Simulation summary

With r²SCAN+U, we obtain for Ba2MnScO5 (Pnma) a ρ of 5.64 g cm⁻³ and an E_compound − E_competing phases of 13 meV atom⁻¹. Calculations on ZrTc2Te (Fm-3m) with r²SCAN+rVV10 yield a ρ of 10.28 g cm⁻³, an E_compound − E_competing phases of 323 meV atom⁻¹, a crystal binding energy relative to isolated atoms of 5.68 eV/atom and a density of states at the Fermi level of 0.07 per eV per atom. With DFT (PBE), we obtain for CdI2 (P42/nmc) a ρ of 4.19 g cm⁻³ and a crystal binding energy relative to isolated atoms of 1.74 eV/atom. Measurements on CdI2 (phase not stated) find a cohesive energy of 1.82 eV per atom (heats of formation). Measurements on CdI2 (α) find a density of 5.67 g/cm³. Calculations on NaAgO2 (C2/m) with r2SCAN meta-GGA yield a ρ of 5.23 g cm⁻³, an E_compound − E_competing phases of 23 meV atom⁻¹ and a crystal binding energy relative to isolated atoms of 3.20 eV/atom. Calculations on Rb2Li3GaO4 (Ibam) with r2SCAN meta-GGA yield a ρ of 4.00 g cm⁻³, an E_compound − E_competing phases of -33 meV atom⁻¹ and a crystal binding energy relative to isolated atoms of 3.98 eV/atom. Calculations on K8Pb (I4/mmm) with r2SCAN meta-GGA yield a ρ of 1.55 g cm⁻³, an E_compound − E_competing phases of 56 meV atom⁻¹, a crystal binding energy relative to isolated atoms of 1.09 eV/atom and a density of states at the Fermi level of 0.42 per eV per atom. Calculations on Ba3PtSn (Pnma) with r2SCAN meta-GGA yield a ρ of 5.73 g cm⁻³, an E_compound − E_competing phases of 34 meV atom⁻¹ and a crystal binding energy relative to isolated atoms of 3.79 eV/atom. Calculations on K4As2O7 (P1) with DFT (PBE) yield a ρ of 2.94 g cm⁻³, an E_compound − E_competing phases of 15 meV atom⁻¹ and a crystal binding energy relative to isolated atoms of 4.07 eV/atom. With r2SCAN meta-GGA, we obtain for Rb3Mn2CAs2 (I4/mmm) a ρ of 4.13 g cm⁻³, an E_compound − E_competing phases of 70 meV atom⁻¹ and a crystal binding energy relative to isolated atoms of 3.18 eV/atom. Calculations on Rb2Hg7 (P-3m1) with r2SCAN meta-GGA yield a ρ of 9.26 g cm⁻³, an E_compound − E_competing phases of -5 meV atom⁻¹, a crystal binding energy relative to isolated atoms of 0.77 eV/atom and a density of states at the Fermi level of 0.31 per eV per atom. Calculations on Ni4GeSi (Pmc21) with r2SCAN meta-GGA yield a ρ of 8.35 g cm⁻³, an E_compound − E_competing phases of 5 meV atom⁻¹, a crystal binding energy relative to isolated atoms of 4.92 eV/atom and a density of states at the Fermi level of 0.48 per eV per atom. With r2SCAN meta-GGA, we obtain for Fe3Se4 (P-42m) a ρ of 4.65 g cm⁻³ and a crystal binding energy relative to isolated atoms of 3.85 eV/atom. In experiments on Fe3Se4 (monoclinic, pseudo NiAs type, C2/m), the density is 6.52 g/cm³ (powder, 293 K, X-ray density from cell, neutron diffraction). With DFT (PBE), we obtain for Sr3TaAs3O (R3m) a ρ of 5.42 g cm⁻³, an E_compound − E_competing phases of 140 meV atom⁻¹ and a crystal binding energy relative to isolated atoms of 4.46 eV/atom. Calculations on vacancy-ordered double perovskite Rb2SnCl6 with r2SCAN meta-GGA yield a ρ of 3.17 g cm⁻³, an E_compound − E_competing phases of -143 meV atom⁻¹ and a crystal binding energy relative to isolated atoms of 3.15 eV/atom. Calculations on CsTlPdF6 (F-43m) with r²SCAN+rVV10 yield a ρ of 5.71 g cm⁻³, an E_compound − E_competing phases of 33 meV atom⁻¹ and a crystal binding energy relative to isolated atoms of 3.53 eV/atom. Calculations on ScF3 (Fd-3m) with DFT (PBE) yield a ρ of 2.06 g cm⁻³, an E_compound − E_competing phases of 24 meV atom⁻¹ and a crystal binding energy relative to isolated atoms of 5.84 eV/atom. Experiment gives ScF3 (Pm-3m) a cohesive energy of 5.86 eV per atom (heats of formation). Experiment gives ScF3 (rhombohedral) a density of 2.5 g/cm³.